Computed values

Crystal & System & Method & Remark & Barrier to permeation (highest point of the easiest path through the glass, relative to the free gas) [eV] & Barrier to diffusion (highest point of the easiest path through the glass, relative to the lowest site) [eV] & Zero-point correction to the barrier to permeation [eV] \\
\hline
densified amorphous SiO2 & one HCl molecule, at one cell's bottleneck, in a ring of 9 Si and 9 O atoms, centred 1.99 Å from the nearest atom of the undisturbed glass, closest contact H to O 1.51 Å & r2SCAN+rVV10 & not checked against measurements; the glass is a bond-switching model; for the intact gas, which may also react with the glass; the top is approximate, as no saddle converged & 2.24 & 2.24 & 0.08 \\